Calculated properties

When FeCoNi$_2$ [Pmm2] (+2.4% biaxial strain in the (100) plane, other dimensions held) is calculated with DFT (PBEsol), the mean nearest-neighbour distance is 2.476 Å, the shortest Ni nearest-neighbour distance is 2.477 Å and the longest center-to-vertex distance in the Ni coordination polyhedron is 2.554 Å.